formula & space group & case & functional & remark & base-10 logarithm of the number of vacancies per host atom needed to bind half of the boron atoms at 100 °C & base-10 logarithm of the number of vacancies per host atom needed to bind half of the boron atoms at 400 °C & base-10 logarithm of the number of vacancies per host atom needed to bind half of the boron atoms at 800 °C \\
\hline
Nb & Im$\bar{3}$m & B bound to a monovacancy & r²SCAN+rVV10 on rescaled r²SCAN geometries & not checked against measurements & -23.0 & -13.6 & -9.3 \\